DFT results

The hydrogen-carbon pair (H(i)–C(Si)) in 4H-silicon carbide (4H polytype, charge 0, spin 1/2, on the hexagonal site of Si, about Cs symmetry, nucleus: H with 1 C at 1.09 Å, part of the defect, 1.65 Å from the atom with the most spin) was studied in r²SCAN on HSE06 geometries, where its A_iso(¹H) equals -29.2 MHz, its axial component b of the ¹H hyperfine tensor (with A∥ = a + 2b) equals 23.8 MHz and its Voronoi atomic spin population ρ equals 0.053 electrons.

The hydrogen-vacancy pair (H(i)–v(N)) in wurtzite gallium(III) nitride in P6_3mc (charge +1, spin 1/2, about Cs symmetry, nucleus: H with 2 Ga at 1.79 Å, part of the defect, 2.5 Å from the atom with the most spin) was studied in PBEsol on HSE06 geometries (remark: this charge is never the stable one), where its A_iso(¹H) equals 110 MHz, its axial component b of the ¹H hyperfine tensor (with A∥ = a + 2b) equals 5.53 MHz and its Voronoi atomic spin population ρ equals 0.147 electrons.

Within PBEsol on HSE06 geometries, the nitrogen-hydrogen pair (N(i)–H(i)) in monoclinic hafnium dioxide (charge -1, spin 1/2, about C1 symmetry, nucleus: H with 1 N at 1.01 Å and 2 Hf at 2.45 to 2.51 Å, part of the defect, 1.01 Å from the atom with the most spin) (remark: this charge is never the stable one) is found to have an A_iso(¹H) of -28.3 MHz, an axial component b of the ¹H hyperfine tensor (with A∥ = a + 2b) of 18.9 MHz and a Voronoi atomic spin population ρ of 0.023 electrons.

C on Si's site next to interstitial H in β-Si3N4 in P63/m (charge 0, spin 1/2, about Cs symmetry, nucleus: H with 1 N at 1.00 Å, part of the defect, 1.88 Å from the atom with the most spin) was studied in HSE06 (remark: this charge is never the stable one), where its A_iso(¹H) equals 0.52 MHz, its axial component b of the ¹H hyperfine tensor (with A∥ = a + 2b) equals 8.30 MHz, its Voronoi atomic spin population ρ equals 0.016 electrons and its net p-electron spin within the atom's projector augmented-wave sphere equals 0.001 electrons.

The hydrogen-silver pair (H(i)–Ag(Si)) in diamond cubic silicon (charge +1, spin 1/2, about C1 symmetry, nucleus: H with 1 Si at 1.55 Å and 1 Ag at 1.77 Å, part of the defect, 2.97 Å from the atom with the most spin) was studied in DD-PBE0 on HSE06 geometries, where its A_iso(¹H) equals -7.10 MHz, its axial component b of the ¹H hyperfine tensor (with A∥ = a + 2b) equals 2.45 MHz and its Voronoi atomic spin population ρ equals 0.025 electrons.

Within PBEsol on HSE06 geometries, the hydrogen-magnesium pair (H(i)–Mg(Si)) in α-quartz silicon dioxide in P3_221 (charge 0, spin 1/2, about C1 symmetry, nucleus: H with 1 O at 0.97 Å, part of the defect, 2.61 Å from the atom with the most spin) is found to have an A_iso(¹H) of 0.09 MHz, an axial component b of the ¹H hyperfine tensor (with A∥ = a + 2b) of 1.86 MHz and a Voronoi atomic spin population ρ of -0.001 electrons.

The hydrogen-vacancy pair (H(i)–v(B)) in h-boron nitride in P6_3/mmc (at the measured lattice, charge -1, spin 1/2, about C2v symmetry, nucleus: H with 1 N at 1.02 Å, part of the defect, 1.87 Å from the atom with the most spin) was studied in r²SCAN on HSE06 geometries, where its A_iso(¹H) equals 1.18 MHz, its axial component b of the ¹H hyperfine tensor (with A∥ = a + 2b) equals -7.77 MHz and its Voronoi atomic spin population ρ equals 0.023 electrons.

Within HSE06, the hydrogen-nitrogen pair (H(i)–N(O)) in alpha-aluminium oxide in R-3c (charge +1, spin 1/2, about C1 symmetry, nucleus: H with 1 N at 1.03 Å, part of the defect, 1.03 Å from the atom with the most spin) is found to have an A_iso(¹H) of -42.5 MHz, an axial component b of the ¹H hyperfine tensor (with A∥ = a + 2b) of 24.0 MHz, a Voronoi atomic spin population ρ of 0.032 electrons, a s-orbital spin population in the atom's PAW sphere of -0.010 electrons and a net p-electron spin within the atom's projector augmented-wave sphere of 0.005 electrons.

The hydrogen-zinc pair (H(i)–Zn(In)) in bixbyite indium sesquioxide in Ia-3 (charge +1, spin 1/2, on the In site with 6 O at a mean 2.19 Å, about C1 symmetry, nucleus: H with 1 O at 0.98 Å, part of the defect, 5.14 Å from the atom with the most spin) was studied in PBEsol on HSE06 geometries, where its A_iso(¹H) equals -0.07 MHz, its axial component b of the ¹H hyperfine tensor (with A∥ = a + 2b) equals 0.43 MHz and its Voronoi atomic spin population ρ equals 0.000 electrons.

Within HSE06, the hydrogen-fluorine pair (H(i)–F(i)) in monoclinic zirconium oxide (charge -1, spin 1/2, about C1 symmetry, nucleus: H with 1 O at 0.97 Å and 1 Zr at 2.43 Å, part of the defect, 2.43 Å from the atom with the most spin) (remark: this charge is never the stable one) is found to have an A_iso(¹H) of 10.1 MHz, an axial component b of the ¹H hyperfine tensor (with A∥ = a + 2b) of 2.35 MHz, a Voronoi atomic spin population ρ of 0.013 electrons and a s-orbital spin population in the atom's PAW sphere of 0.002 electrons.

A vacancy of N next to interstitial H in Si2N2O in Cmc21 (charge +1, spin 1/2, about C1 symmetry, nucleus: H with 1 Si at 1.55 Å, part of the defect, 2.35 Å from the atom with the most spin) was studied in DD-PBE0 on HSE06 geometries (remark: this charge is never the stable one), where its A_iso(¹H) equals 91.1 MHz, its axial component b of the ¹H hyperfine tensor (with A∥ = a + 2b) equals 21.9 MHz and its Voronoi atomic spin population ρ equals 0.208 electrons.

Within PBEsol on HSE06 geometries, the hydrogen-vacancy pair (H(i)–v(Al)) in wurtzite aluminum nitride in P6_3mc (charge 0, spin 1, about Cs symmetry, nucleus: H with 1 N at 1.03 Å, part of the defect, 2.65 Å from the atom with the most spin) is found to have an A_iso(¹H) of 0.02 MHz, an axial component b of the ¹H hyperfine tensor (with A∥ = a + 2b) of -0.61 MHz and a Voronoi atomic spin population ρ of 0.014 electrons.

The hydrogen-vacancy pair (H(i)–v(C)) in diamond (carbon) (charge -2, spin 1/2, about Cs symmetry, nucleus: H with 1 C at 1.10 Å, part of the defect, 1.96 Å from the atom with the most spin) was studied in r²SCAN on HSE06 geometries, where its A_iso(¹H) equals 2.02 MHz, its axial component b of the ¹H hyperfine tensor (with A∥ = a + 2b) equals -7.10 MHz and its Voronoi atomic spin population ρ equals 0.042 electrons.

Within HSE06, the hydrogen-carbon pair (H(i)–C(O)) in β-gallia in C2/m (charge 0, spin 1/2, on the O site with 3 Ga at a mean 1.91 Å, about Cs symmetry, nucleus: H with 1 C at 1.08 Å, part of the defect, 1.08 Å from the atom with the most spin) (remark: this charge is never the stable one) is found to have an A_iso(¹H) of -41.6 MHz, an axial component b of the ¹H hyperfine tensor (with A∥ = a + 2b) of -15.4 MHz, a Voronoi atomic spin population ρ of 0.051 electrons, a s-orbital spin population in the atom's PAW sphere of -0.010 electrons and a net p-electron spin within the atom's projector augmented-wave sphere of 0.005 electrons.

The hydrogen-hydrogen pair (H(i)–H(i)) in A-lanthanum(III) oxide (charge -1, spin 1/2, about C2 symmetry, nucleus: H with 6 O at 2.55 to 2.56 Å and 6 La at 2.63 to 2.66 Å, part of the defect, 3.96 Å from the atom with the most spin) was studied in HSE06 (remark: this charge is never the stable one), where its A_iso(¹H) equals 1.24 MHz, its axial component b of the ¹H hyperfine tensor (with A∥ = a + 2b) equals 1.08 MHz and its Voronoi atomic spin population ρ equals 0.000 electrons.

The hydrogen-hydrogen pair (H(i)–H(i)) in rutile titania (charge 0, spin 1, about C1 symmetry, nucleus: H with 1 O at 0.98 Å, part of the defect, 3.69 Å from the atom with the most spin) was studied in HSE06, where its A_iso(¹H) equals -0.01 MHz, its axial component b of the ¹H hyperfine tensor (with A∥ = a + 2b) equals 0.61 MHz and its Voronoi atomic spin population ρ equals 0.000 electrons.

Within DD-PBE0 on HSE06 geometries, hydrogen at an interstitial site (H(i)) in zinc-blende gallium(III) phosphide in F-43m (charge 0, spin 1/2, about C3v symmetry, nucleus: H with 1 P at 1.50 Å, part of the defect, 4.13 Å from the atom with the most spin) (remark: this charge is never the stable one) is found to have an A_iso(¹H) of 381 MHz, an axial component b of the ¹H hyperfine tensor (with A∥ = a + 2b) of 0.89 MHz and a Voronoi atomic spin population ρ of 0.191 electrons.

Hydrogen at an interstitial site (H(i)) in rock-salt magnesia (charge 0, spin 1/2, about Td symmetry, nucleus: H with 4 Mg at 1.86 to 1.87 Å and 4 O at 1.92 to 1.93 Å, part of the defect and with the most spin) was studied in DD-PBE0 on HSE06 geometries (remark: this charge is never the stable one), where its A_iso(¹H) equals 1250 MHz, its axial component b of the ¹H hyperfine tensor (with A∥ = a + 2b) equals 0.00 MHz and its Voronoi atomic spin population ρ equals 0.522 electrons.

The hydrogen-vacancy pair (H(i)–v(Zn)) in InGaZnO4 (IGZO) in P2/m (Ga and Zn ordered in rows, charge 0, spin 1/2, about C1 symmetry, nucleus: H with 1 O at 0.98 Å, part of the defect, 2.29 Å from the atom with the most spin) was studied in r²SCAN on HSE06 geometries (remark: this charge is never the stable one), where its A_iso(¹H) equals 0.25 MHz, its axial component b of the ¹H hyperfine tensor (with A∥ = a + 2b) equals 4.50 MHz and its Voronoi atomic spin population ρ equals -0.002 electrons.

Within PBEsol on HSE06 geometries, a vacancy of Zn next to interstitial H in wurtzite ZnO in P63mc (charge +1, spin 1, about Cs symmetry, nucleus: H with 1 O at 0.98 Å, part of the defect, 2.81 Å from the atom with the most spin) is found to have an A_iso(¹H) of -0.08 MHz, an axial component b of the ¹H hyperfine tensor (with A∥ = a + 2b) of -0.45 MHz and a Voronoi atomic spin population ρ of 0.000 electrons.

Within HSE06, a vacancy of O next to interstitial H in HfSiO4 in I41/amd (charge 0, spin 1/2, about Cs symmetry, nucleus: H with 1 Si at 1.47 Å and 1 Hf at 2.33 Å, part of the defect, 2.8 Å from the atom with the most spin) (remark: this charge is never the stable one) is found to have an A_iso(¹H) of -21.9 MHz, an axial component b of the ¹H hyperfine tensor (with A∥ = a + 2b) of 16.7 MHz, a Voronoi atomic spin population ρ of 0.209 electrons, a s-orbital spin population in the atom's PAW sphere of -0.005 electrons and a net p-electron spin within the atom's projector augmented-wave sphere of 0.010 electrons.

Within r²SCAN on HSE06 geometries, the hydrogen-fluorine pair (H(i)–F(O)) in HfZrO4 (HZO) in Pc (polar orthorhombic phase, Hf and Zr in alternate (001) planes, charge +1, spin 1/2, on the O site with 1 Hf and 2 Zr at a mean 2.11 Å, about C1 symmetry, nucleus: H with 1 O at 0.97 Å, 1 Zr at 2.44 Å and 1 Hf at 2.47 Å, part of the defect, 4.82 Å from the atom with the most spin) (remark: this charge is never the stable one) is found to have an A_iso(¹H) of 0.09 MHz, an axial component b of the ¹H hyperfine tensor (with A∥ = a + 2b) of 0.51 MHz and a Voronoi atomic spin population ρ of 0.000 electrons.